First-principles data

According to r2SCAN, TiNbLi2 in P4/mmm has a volume of 15 Å³ per atom. At the LDA level, ZrMoS<sub>4</sub> in #187 (-1.6% biaxial strain in the (0001) plane) shows a N(E) within ~0.4 eV of E<sub>F</sub> of 0.198 states/eV per atom. According to rev-vdW-DF2, the (111) surface of Nb in Im-3m (7.5 Å film) has a vacuum work function of 3.9 eV. In the lab, it shows a work function of 3.88 eV (bcc, single crystal, (111) face, thermionic emission). At the PBE level, neutral V<sub>Be</sub> (site 1 of 10) in Be<sub>24</sub>HfMn in #12 (26-site supercell) shows a N(E) within ~0.4 eV of E<sub>F</sub> of 0.247 states/eV per atom, a spin polarization near the Fermi level of 2.54 %, a total magnetic moment per cell of 2.531 μ_B and a highest spin moment of any atom of 2.551 μ_B.